DFT results

| compound | system | theory | remark | result |
|---|---|---|---|---|
| SrZrO3 perovskite (2 Ga_Zr + 1 O vacancy per 8 f.u.) | most stable configuration found, relaxed to zero stress, Amm2, apc ≤ bpc ≤ cpc, single-domain at 0 K, fixed strain | DFT (LDA) | the same calculation in r2SCAN+rVV10 missed its lab check; the cell is polar, so this may be a frozen ferroelectric's response; its symmetry isn't settled | mean static permittivity 34.6; static permittivity along a 35.4; static permittivity along b 35.4; static permittivity along c 32.9 |
| Sn-doped t-Hf0.5Zr0.5O2 (P42/nmc, 6.25% Sn on cation sites) | lattice-matched to the polar phase's (111) plane under -2% biaxial strain, own minimum-energy orientation, cation disorder from a single Hf15Zr15Sn2O64 SQS | r2SCAN+rVV10 | this method missed its lab check; the tetragonal cell is distorted, and is tetragonal only on average | mean static permittivity (at fixed strain) 31.5; static permittivity normal to the film (at fixed strain, with its fourfold axis at about 55° to the film's normal) 34.3; lowest principal static permittivity (at fixed strain) 16.5; middle principal static permittivity (at fixed strain) 34.4; highest principal static permittivity (at fixed strain) 43.7 |
| La–Y co-doped polar o-phase HfO2 (Pca2_1) with La on 3.12% and Y on 3.12% of cation sites, compensated by vacancies on 1.56% of O sites | no applied stress, one SQS realization with cell contents Hf30LaYO63 | DFT (LDA) | - | mean static permittivity (at fixed strain) 21.5; static permittivity along the long axis a (at fixed strain) 19.5; static permittivity along b (at fixed strain) 23.0; static permittivity along the polar axis c (at fixed strain) 22.1 |
| tetragonal (P42/nmc) Hf0.5Zr0.5O2 with Al on 3.12% of the cation sites and H on 1.56% of the anion sites | stress-free, one quasi-random Zr16Hf15AlO63H cell | DFT-HSE06 | the same calculation in r2SCAN+rVV10 missed its lab check; the tetragonal cell is distorted, and is tetragonal only on average; the cell is held, and may deform if free; functionals disagree widely | mean static permittivity (at fixed strain) 30.0; lowest principal static permittivity (at fixed strain) 18.1; middle principal static permittivity (at fixed strain) 35.1; highest principal static permittivity (at fixed strain) 36.8 |
| coherent, periodic (110) multilayer of perovskite-phase SrTiO3 and SrZrO3 | 1/3 cation-plane period, relaxed to zero stress, P21 symmetry, pseudocubic axes a ≤ b, monodomain at 0 K with the strain fixed | DFT (LDA) | not checked against measurements; the cell is polar, so this may be a frozen ferroelectric's response; omits the quantum motion that keeps real SrTiO3 non-polar | mean static permittivity 37.3; static permittivity normal to the layers 43.0; static permittivity along a 39.9; static permittivity along b 41.0; static permittivity along c 30.9 |
| La/Cl co-substituted polar orthorhombic ZrO2, La at 6.25% of the cation sublattice and Cl at 3.12% of the anion sublattice | no applied stress, one SQS realization with cell contents Zr30La2O62Cl2 | DFT-r2SCAN | - | mean static permittivity (at fixed strain) 27.4; static permittivity along the long axis a (at fixed strain) 23.4; static permittivity along b (at fixed strain) 29.3; static permittivity along the polar axis c (at fixed strain) 29.5 |
| monoclinic (P21/c) HfO2 with Mg on 6.25% of the cation sites and compensating vacancies on 3.12% of the O sites | clamped to the polar phase's (001) plane at -2% biaxial strain, in its own lowest orientation, one quasi-random Hf30Mg2O62 cell | r2SCAN+rVV10 | not checked against measurements | mean static permittivity (at fixed strain) 15.9; static permittivity normal to the film (at fixed strain, with its long axis along the film's normal and its twofold axis in the film's plane) 14.3; mean optical permittivity 4.47; lowest principal static permittivity (at fixed strain) 14.0; middle principal static permittivity (at fixed strain) 16.7; highest principal static permittivity (at fixed strain) 16.9 |
| Bi/Sc co-doped SrTiO3 perovskite (4 Bi replacing Sr and 4 Sc replacing Ti per 8 f.u.) | one SQS cell, fully relaxed to zero stress, Cc symmetry, pseudocubic axes with a ≤ b ≤ c, single domain at 0 K, constant strain | DFT-PBEsol | the same calculation in r2SCAN+rVV10 missed its lab check; the cell is polar, so this may be a frozen ferroelectric's response; omits the quantum motion that keeps real SrTiO3 non-polar | mean static permittivity 44.3; static permittivity along a 53.2; static permittivity along b 39.8; static permittivity along c 39.8 |
| anatase-phase TiO2 in which 2 Zn and 4 Sb replace Ti atoms in a cell of 12 formula units | lowest arrangement found, stress-free, space group Cc, the ideal anatase cell's axes a ≤ b, single domain at 0 K and fixed strain | DFT-PBEsol | the same calculation in r2SCAN+rVV10 missed its lab check | mean static permittivity 25.0; static permittivity along a 21.5; static permittivity along b 37.6; static permittivity along c 15.9 |
| tetragonal (P42/nmc) HfO2 with Sc on 3.12% of the cation sites and P on 3.12% of the cation sites | stress-free, one quasi-random Hf30ScPO64 cell | DFT-r2SCAN | the same calculation in r2SCAN+rVV10 missed its lab check; the tetragonal cell is distorted, and is tetragonal only on average; the cell is held, and may deform if free; linear only in small fields | mean static permittivity (at fixed strain) 44.5; lowest principal static permittivity (at fixed strain) 21.1; middle principal static permittivity (at fixed strain) 51.6; highest principal static permittivity (at fixed strain) 60.7 |
| polar orthorhombic (Pca21) ZrO2 with Mg on 3.12% of the cation sites, compensating vacancies on 1.56% of the O sites and uncompensated vacancies on 3.12% of the O sites | stress-free, one quasi-random Zr31MgO61 cell | r2SCAN+rVV10 | not checked against measurements | mean static permittivity (at fixed strain) 26.6; mean optical permittivity 5.36; static permittivity along the long axis a (at fixed strain) 21.9; static permittivity along b (at fixed strain) 27.7; static permittivity along the polar axis c (at fixed strain) 30.2 |